First-principles data

interstitial F in amorphous In-Zn-O with an In/Zn atomic ratio of 5/1, site where it relaxes to a fluoride ion in the -1 charge state, d(F–In) = 2.19, 2.25, 2.34 Å, EF = EC, μ_F = ½E(F2); HISS (remark: a learned potential made the glass; not checked against measurements; one site in one model); defect formation energy E^f[X^q] for q = -1: -3.37 eV
Mo(CO) adsorbed on the Mo(110) surface; rev-vdW-DF2 (remark: this method missed its lab check); formation energy ΔEf with respect to solid molybdenum and gaseous CH4, H2O and H2: 1.69 eV